tantalum germanide Ta2Ge (No. 139), on the lattice of Ta2Sn by HSE06 hybrid DFT -> elastic stiffness coefficient c13 60.10 GPa, elastic stiffness coefficient c33 284.8 GPa, elastic stiffness coefficient c44 59.02 GPa, Hill-averaged Poisson ratio 0.256, polycrystalline longitudinal elastic wave velocity vl 4.162 km/s, transverse sound velocity vt of the polycrystalline aggregate 2.384 km/s
tantalum tungsten vanadium sulfide TaWV2S8 (No. 156) by r2SCAN+D3(BJ) -> elastic stiffness coefficient c13 8.43 GPa, elastic stiffness coefficient c33 51.35 GPa, elastic stiffness coefficient c44 12.33 GPa, highest spin magnetic moment among all atomic sites 0.979 Bohr magnetons, Hill-averaged Poisson ratio 0.241
Cs4Rb2SbP (No. 187) by r2SCAN meta-GGA -> elastic stiffness coefficient c13 5.09 GPa, elastic stiffness coefficient c33 24.41 GPa, elastic stiffness coefficient c44 3.70 GPa, Hill-averaged Poisson ratio 0.315, polycrystalline longitudinal elastic wave velocity vl 2.214 km/s, transverse sound velocity vt of the polycrystalline aggregate 1.150 km/s
Y2SSe2 (No. 160) by vdW-DF2 -> elastic stiffness coefficient c13 10.91 GPa, elastic stiffness coefficient c33 31.53 GPa, elastic stiffness coefficient c44 5.37 GPa, Hill-averaged Poisson ratio 0.291
Nb3Mn5Co3Zn intermetallic (No. 156) by GGA-PBEsol -> elastic stiffness coefficient c13 171.5 GPa, elastic stiffness coefficient c33 389.5 GPa, elastic stiffness coefficient c44 85.60 GPa, highest spin magnetic moment among all atomic sites 0.685 Bohr magnetons, Hill-averaged Poisson ratio 0.321, polycrystalline longitudinal elastic wave velocity vl 6.488 km/s
scandium iron selenide Sc3FeSe6 (No. 148) by GGA-PBEsol -> elastic stiffness coefficient c13 53.29 GPa, elastic stiffness coefficient c33 119.6 GPa, elastic stiffness coefficient c44 21.81 GPa, highest spin magnetic moment among all atomic sites 3.411 Bohr magnetons, Hill-averaged Poisson ratio 0.352, polycrystalline longitudinal elastic wave velocity vl 4.229 km/s
PtZn3 intermetallic (No. 139) by HSE12 -> elastic stiffness coefficient c13 95.37 GPa, elastic stiffness coefficient c33 216.6 GPa, elastic stiffness coefficient c44 82.53 GPa, Hill-averaged Poisson ratio 0.316
Al4C2SSe (No. 82) by GGA-PBEsol -> elastic stiffness coefficient c13 87.16 GPa, elastic stiffness coefficient c33 157.6 GPa, elastic stiffness coefficient c44 89.62 GPa, Hill-averaged Poisson ratio 0.262, polycrystalline longitudinal elastic wave velocity vl 7.841 km/s, transverse sound velocity vt of the polycrystalline aggregate 4.455 km/s
kesterite Cu2ZnGeS4 (I-4) by GGA-PBEsol -> elastic stiffness coefficient c13 70.82 GPa, elastic stiffness coefficient c33 116.4 GPa, elastic stiffness coefficient c44 50.73 GPa, Hill-averaged Poisson ratio 0.312, polycrystalline longitudinal elastic wave velocity vl 5.483 km/s, transverse sound velocity vt of the polycrystalline aggregate 2.867 km/s
VFe2Ni5 intermetallic (No. 139) by GGA-PBEsol (remark: doubtful) -> elastic stiffness coefficient c13 172.2 GPa, elastic stiffness coefficient c33 330.9 GPa, elastic stiffness coefficient c44 149.7 GPa, highest spin magnetic moment among all atomic sites 2.413 Bohr magnetons, Hill-averaged Poisson ratio 0.291, polycrystalline longitudinal elastic wave velocity vl 6.413 km/s
CsMg4SbAs2 (No. 123) by GGA-PBEsol -> elastic stiffness coefficient c13 10.69 GPa, elastic stiffness coefficient c33 36.64 GPa, elastic stiffness coefficient c44 9.23 GPa, Hill-averaged Poisson ratio 0.241, polycrystalline longitudinal elastic wave velocity vl 3.587 km/s, transverse sound velocity vt of the polycrystalline aggregate 2.094 km/s
Ti2FeIrCo2Al2 (No. 115) by GGA-PBEsol -> elastic stiffness coefficient c13 186.9 GPa, elastic stiffness coefficient c33 278.3 GPa, elastic stiffness coefficient c44 131.5 GPa, highest spin magnetic moment among all atomic sites 0.467 Bohr magnetons, Hill-averaged Poisson ratio 0.318, polycrystalline longitudinal elastic wave velocity vl 6.212 km/s
WRu2Zn intermetallic (No. 123) by r2SCAN meta-GGA -> elastic stiffness coefficient c13 183.7 GPa, elastic stiffness coefficient c33 340.6 GPa, elastic stiffness coefficient c44 116.4 GPa, Hill-averaged Poisson ratio 0.327, polycrystalline longitudinal elastic wave velocity vl 5.335 km/s, transverse sound velocity vt of the polycrystalline aggregate 2.702 km/s
Sc2S2Se (No. 166) by rev-vdW-DF2 -> elastic stiffness coefficient c13 12.83 GPa, elastic stiffness coefficient c33 43.69 GPa, elastic stiffness coefficient c44 10.02 GPa, Hill-averaged Poisson ratio 0.257
WCo4Al5 intermetallic (No. 123) by GGA-PBEsol -> elastic stiffness coefficient c13 180.4 GPa, elastic stiffness coefficient c33 190.5 GPa, elastic stiffness coefficient c44 141.2 GPa, highest spin magnetic moment among all atomic sites 0.149 Bohr magnetons, Hill-averaged Poisson ratio 0.329, polycrystalline longitudinal elastic wave velocity vl 6.151 km/s
Ni2CoAl4 intermetallic (No. 123) by r2SCAN meta-GGA -> elastic stiffness coefficient c13 98.74 GPa, elastic stiffness coefficient c33 254.9 GPa, elastic stiffness coefficient c44 97.07 GPa, highest spin magnetic moment among all atomic sites 1.232 Bohr magnetons, Hill-averaged Poisson ratio 0.245, polycrystalline longitudinal elastic wave velocity vl 7.192 km/s
V2PdAg (P4/mmm) by HSE06 hybrid DFT -> elastic stiffness coefficient c13 119.4 GPa, elastic stiffness coefficient c33 293.7 GPa, elastic stiffness coefficient c44 104.9 GPa, Hill-averaged Poisson ratio 0.312
CrCo7 (P-6m2) by r2SCAN meta-GGA (remark: doubtful) -> elastic stiffness coefficient c13 7.96 GPa, elastic stiffness coefficient c33 124.1 GPa, elastic stiffness coefficient c44 102.2 GPa, highest spin magnetic moment among all atomic sites 2.986 Bohr magnetons, orbital moment of the most magnetic element -0.004 Bohr magnetons, Hill-averaged Poisson ratio 0.190
potassium thallium tantalum selenide KTl2TaSe4 (No. 121), on the lattice of RbTl2TaSe4 by GGA-PBEsol -> elastic stiffness coefficient c13 6.93 GPa, elastic stiffness coefficient c33 22.87 GPa, elastic stiffness coefficient c44 2.28 GPa, Hill-averaged Poisson ratio 0.381, polycrystalline longitudinal elastic wave velocity vl 1.935 km/s, transverse sound velocity vt of the polycrystalline aggregate 0.850 km/s
HgFeRh4Al2 (P4/mmm) by HSE06 hybrid DFT -> elastic stiffness coefficient c13 155.4 GPa, elastic stiffness coefficient c33 291.6 GPa, elastic stiffness coefficient c44 104.1 GPa, highest spin magnetic moment among all atomic sites 3.719 Bohr magnetons, Hill-averaged Poisson ratio 0.307, polycrystalline longitudinal elastic wave velocity vl 5.510 km/s
MoCu2Al (P4/mmm) by HSE06 hybrid DFT -> elastic stiffness coefficient c13 144.2 GPa, elastic stiffness coefficient c33 198.8 GPa, elastic stiffness coefficient c44 146.1 GPa, Hill-averaged Poisson ratio 0.286, polycrystalline longitudinal elastic wave velocity vl 6.035 km/s, transverse sound velocity vt of the polycrystalline aggregate 3.305 km/s
Ca3AsBrCl2 (No. 123) by GGA-PBEsol -> elastic stiffness coefficient c13 12.89 GPa, elastic stiffness coefficient c33 99.48 GPa, elastic stiffness coefficient c44 19.31 GPa, Hill-averaged Poisson ratio 0.233, polycrystalline longitudinal elastic wave velocity vl 4.982 km/s, transverse sound velocity vt of the polycrystalline aggregate 2.941 km/s
Mn2Ir4GaAl intermetallic (No. 123) by r2SCAN+rVV10 -> elastic stiffness coefficient c13 197.7 GPa, elastic stiffness coefficient c33 345.1 GPa, elastic stiffness coefficient c44 153.9 GPa, highest spin magnetic moment among all atomic sites 3.759 Bohr magnetons, orbital moment of the most magnetic element 0.076 Bohr magnetons, Hill-averaged Poisson ratio 0.299
CoCu5Ni2 intermetallic (No. 139) by GGA-PBEsol -> elastic stiffness coefficient c13 169.8 GPa, elastic stiffness coefficient c33 231.9 GPa, elastic stiffness coefficient c44 117.5 GPa, highest spin magnetic moment among all atomic sites 1.404 Bohr magnetons, Hill-averaged Poisson ratio 0.339, polycrystalline longitudinal elastic wave velocity vl 5.454 km/s
zinc manganese silicide ZnMnSi (No. 129) by r2SCAN meta-GGA (remark: not the ground state) -> elastic stiffness coefficient c13 73.31 GPa, elastic stiffness coefficient c33 270.3 GPa, elastic stiffness coefficient c44 41.58 GPa, highest spin magnetic moment among all atomic sites 2.373 Bohr magnetons, Hill-averaged Poisson ratio 0.280, polycrystalline longitudinal elastic wave velocity vl 5.781 km/s
hafnium cobalt germanide HfCo4Ge3 (No. 139) by GGA-PBEsol -> elastic stiffness coefficient c13 160.5 GPa, elastic stiffness coefficient c33 247.3 GPa, elastic stiffness coefficient c44 47.68 GPa, highest spin magnetic moment among all atomic sites 0.464 Bohr magnetons, Hill-averaged Poisson ratio 0.365, polycrystalline longitudinal elastic wave velocity vl 5.065 km/s
CdMg2S2Se (No. 160) by GGA-PBEsol -> elastic stiffness coefficient c13 38.90 GPa, elastic stiffness coefficient c33 87.29 GPa, elastic stiffness coefficient c44 14.34 GPa, Hill-averaged Poisson ratio 0.364, polycrystalline longitudinal elastic wave velocity vl 4.726 km/s, transverse sound velocity vt of the polycrystalline aggregate 2.188 km/s
barium tin oxide BaSn3O4 (No. 190) by r2SCAN meta-GGA -> elastic stiffness coefficient c13 20.41 GPa, elastic stiffness coefficient c33 136.8 GPa, elastic stiffness coefficient c44 34.22 GPa, Hill-averaged Poisson ratio 0.263, polycrystalline longitudinal elastic wave velocity vl 3.481 km/s, transverse sound velocity vt of the polycrystalline aggregate 1.975 km/s
SrLaPSe (No. 160) by GGA-PBEsol -> elastic stiffness coefficient c13 39.02 GPa, elastic stiffness coefficient c33 89.73 GPa, elastic stiffness coefficient c44 43.53 GPa, Hill-averaged Poisson ratio 0.244, polycrystalline longitudinal elastic wave velocity vl 4.628 km/s, transverse sound velocity vt of the polycrystalline aggregate 2.693 km/s
RbSbTe2 (No. 160) by GGA-PBEsol -> elastic stiffness coefficient c13 19.09 GPa, elastic stiffness coefficient c33 48.73 GPa, elastic stiffness coefficient c44 17.13 GPa, Hill-averaged Poisson ratio 0.275, polycrystalline longitudinal elastic wave velocity vl 3.024 km/s, transverse sound velocity vt of the polycrystalline aggregate 1.685 km/s
strontium yttrium iron oxide SrYFe2O5 (No. 123) by GGA-PBEsol -> elastic stiffness coefficient c13 61.86 GPa, elastic stiffness coefficient c33 173.9 GPa, elastic stiffness coefficient c44 61.06 GPa, highest spin magnetic moment among all atomic sites 2.735 Bohr magnetons, Hill-averaged Poisson ratio 0.259, polycrystalline longitudinal elastic wave velocity vl 6.293 km/s
Ca3SeO6 (No. 148) by r2SCAN meta-GGA -> elastic stiffness coefficient c13 67.98 GPa, elastic stiffness coefficient c33 222.7 GPa, elastic stiffness coefficient c44 50.97 GPa, Hill-averaged Poisson ratio 0.299, polycrystalline longitudinal elastic wave velocity vl 7.136 km/s, transverse sound velocity vt of the polycrystalline aggregate 3.824 km/s